First-principles data

Calculations on the point defect Pd_B in h-boron nitride with DD-RSH-CAM yield a nearest-neighbour Pd–N distance, charge state +1 of 1.88 Å, a displacement of Pd from the lattice site in charge state +1 of 1.04 Å, a nearest-neighbour Pd–N distance, charge state 0 of 1.87 Å, a displacement of Pd from the lattice site in charge state 0 of 1.18 Å, a nearest-neighbour Pd–N distance, charge state -1 of 2.01 Å and a displacement of Pd from the lattice site in charge state -1 of 1.20 Å.

With DD-RSH-CAM, we obtain for the point defect Pd_Si in beta-trisilicon tetranitride a nearest-neighbour Pd–N distance, charge state -4 of 2.04 Å and a displacement of Pd from the lattice site in charge state -4 of 0.74 Å.

Calculations on the point defect Pd_Ga in hexagonal gallium mononitride with r2SCAN yield a nearest-neighbour Pd–N distance, charge state +2 of 1.99 Å, a displacement of Pd from the lattice site in charge state +2 of 0.05 Å, a nearest-neighbour Pd–N distance, charge state +1 of 2.03 Å, a displacement of Pd from the lattice site in charge state +1 of 0.02 Å, a nearest-neighbour Pd–N distance, charge state 0 of 2.09 Å and a displacement of Pd from the lattice site in charge state 0 of 0.02 Å.